Simulation summary

Formula & System & Functional & Remark & Dissociation energy at 0 K [eV] \\
\hline
the gas-phase dissociation MoCl2I⁻ → MoCl2⁻ + I & - & ωB97M-V//ωB97X-D3(BJ) & not checked against measurements & 2.88 \\
Cl⁻ formation from gas-phase WCl$_{5}$(AsH$_{3}$)⁻ by neutral loss of WCl$_{4}$(AsH$_{3}$) & - & ωB97M-V//ωB97X-D3(BJ) & not checked against measurements & 2.45 \\
the gas-phase dissociation MoCl4(NCMe)2⁺ → MoCl4(NCMe) + MeCN⁺ & NCMe: acetonitrile & ωB97M-V//ωB97X-D3(BJ) & not checked against measurements & 4.84 \\
dissociation of gaseous C$_{2}$H$_{5}$Br⁺ into C$_{2}$H$_{5}$ and Br⁺ & parent molecule: bromoethane & ωB97M-V//ωB97X-D3(BJ) & not checked against measurements & 4.51 \\
gas-phase dissociation RhCp(CO)(SMe2)⁺ → Rh(CO)(SMe2) + Cp⁺ & - & ωB97M-V//ωB97X-D3(BJ) & not checked against measurements & 5.25 \\
dissociation of gaseous IrO$_{2}$Br$_{2}$⁺ into IrO$_{2}$Br and Br⁺ & - & ωB97M-V//ωB97X-D3(BJ) & not checked against measurements; unsure, as CCSD(T) disagrees & 2.85 \\
gas-phase dissociation Rh(MeCp)(C4H6)⁻ (rearranged) → Rh(C4H6) + MeCp⁻ & ligand: butadiene & ωB97M-V//ωB97X-D3(BJ) & not checked against measurements; the ion is at best metastable & 2.38 \\
NH$_{2}$⁻ + SnF$_{3}$ fragmentation channel of gas-phase SnF$_{3}$(NH$_{2}$)⁻ & - & ωB97M-V//ωB97X-D3(BJ) & not checked against measurements & 4.19 \\
gas-phase dissociation Pd(allyl)(OH)⁺ → Pd(allyl) + OH⁺ & - & ωB97M-V//ωB97X-D3(BJ) & not checked against measurements; unsure, as CCSD(T) disagrees & 7.97 \\
the gas-phase dissociation TaCl4⁻ → TaCl3 + Cl⁻ & - & ωB97M-V//ωB97X-D3(BJ) & not checked against measurements; a ground state's spin is unsure; spin-contaminated & 2.61 \\
Pt(CO)$_{2}$(NH$_{3}$)⁻(g, loosely bound complex) → Pt(CO)(NH$_{3}$)⁻(g) + CO(g) & - & ωB97M-V//ωB97X-D3(BJ) & not checked against measurements & 0.93 \\
gas-phase dissociation SnH2Ph⁻ → SnHPh⁻ + H & - & ωB97M-V//ωB97X-D3(BJ) & not checked against measurements & 2.72 \\